DFT results

compound, space group, functional, result
Tl2CdCoF6 (thallium cadmium cobalt fluoride), P2/m, r2SCAN+U, size of the spin moment per cobalt atom with spin-orbit interaction included 2.63 Bohr magnetons
La2TiVN5 (lanthanum titanium vanadium nitride), Cmc2_1, DFT (r2SCAN), "V 3d orbital occupancy per atom 3.2; vanadium 3d band centre (filled states only, valence band top at zero) -3.14 eV; N 2p orbital occupancy per atom 4.0; nitrogen 2p band centre (filled states only, valence band top at zero) -2.22 eV"
LaRh2In intermetallic, P6_3/mmc, DFT (r2SCAN), CIE L* 81; a* coordinate in CIELAB color space -3; b* coordinate in CIELAB colour space 3; C* 5
GdRu2Al10 intermetallic, Cmcm, DFT (r2SCAN), mean atoms-in-molecules (AIM) charge on Gd 1.42 e; mean atoms-in-molecules (AIM) charge on Ru -5.31 e; mean atoms-in-molecules (AIM) charge on Al 0.92 e
Li2UZr2S6 (lithium uranium zirconium sulfide), C2/m, DFT (r2SCAN), plasma energy ħω_p 1.90 eV; rms band velocity at the Fermi level 2.87 ×10⁵ m/s; figure of merit ρ_0λ 41.6 ×10⁻¹⁶ Ω m²; minimum unscreened plasma frequency 1.21 eV; highest plasma frequency ω_p in any direction 2.20 eV; figure of merit ρλ along the optimal transport axis 31.3 ×10⁻¹⁶ Ω m²
Ni3Ti-type HfPt3, -, DFT (r2SCAN), Hf 5d orbital occupancy per atom 2.9; band center ε_5d − E_F of occupied Hf states -4.04 eV; Pt 5d orbital occupancy per atom 9.0; band center ε_5d − E_F of occupied Pt states -3.86 eV
C6H2N6O2, P21/c, r2SCAN with spin–orbit coupling, spin splitting of the valence band 0.00 meV; k-linear spin-splitting coefficient of the valence band 0.00 eV Å; conduction-band spin splitting 0.00 meV; SOC-induced spin-splitting parameter α (conduction band) 0.00 eV Å
Pd7Al2Si2 (palladium aluminum silicide), Imm2, DFT (r2SCAN), mean atoms-in-molecules (AIM) charge on Pd -0.77 e; mean atoms-in-molecules (AIM) charge on Al 1.87 e; mean atoms-in-molecules (AIM) charge on Si 0.83 e
Zr4SbAs2P, P-6m2, DFT (r2SCAN), plasma energy ħω_p 2.55 eV; rms band velocity at the Fermi level 4.38 ×10⁵ m/s; figure of merit ρ_0λ 36.3 ×10⁻¹⁶ Ω m²; minimum unscreened plasma frequency 1.88 eV; highest plasma frequency ω_p in any direction 2.83 eV; figure of merit ρλ along the optimal transport axis 29.9 ×10⁻¹⁶ Ω m²
Pt4Sn12Bi intermetallic, Im-3, DFT (r2SCAN), intensity reflection coefficient at 450 nm 65 %; intensity reflection coefficient at 550 nm 63 %; intensity reflection coefficient at 633 nm 65 %; intensity reflection coefficient at 650 nm 66 %
Ce2Tc2Si2C, C2/m, DFT (r2SCAN), N(E_F) 0.77 per eV per atom
Ca2Ni4ZnSb3, P-4m2, DFT (r2SCAN), mean atoms-in-molecules (AIM) charge on Ca 1.41 e; mean atoms-in-molecules (AIM) charge on Ni -0.42 e; mean atoms-in-molecules (AIM) charge on Zn 0.08 e; mean atoms-in-molecules (AIM) charge on Sb -0.41 e
Bi3SbS6, P2_1/m, r2SCAN shifted to the HSE06 gap with spin–orbit coupling, calculated absorption edge offset above E_g 0.12 eV; direct absorption edge (α = 10 μm⁻¹) 1.80 eV; 589 nm absorption coefficient due to k-conserving transitions 19 per μm; ideal solar cell efficiency for a 0.5 μm thick absorber with direct absorption only 29.3 %
La2CoAg intermetallic, P2_1/m, DFT (r2SCAN), elastic stiffness constant C11 64.1 GPa; elastic stiffness constant C12 36.4 GPa; elastic stiffness constant C13 32.3 GPa; elastic stiffness constant C22 57.1 GPa; elastic stiffness constant C23 34.3 GPa; elastic stiffness constant C33 63.8 GPa
CoPt6Zn intermetallic, P4/mmm, DFT (r2SCAN), plasma energy ħω_p 5.83 eV; rms band velocity at the Fermi level 4.97 ×10⁵ m/s; figure of merit ρ_0λ 7.76 ×10⁻¹⁶ Ω m²; minimum unscreened plasma frequency 5.36 eV; highest plasma frequency ω_p in any direction 6.05 eV; figure of merit ρλ along the optimal transport axis 7.24 ×10⁻¹⁶ Ω m²
Cs2AgAsBr6, Fm-3m, r2SCAN+rVV10, mean atomic volume 32.0 Å³ per atom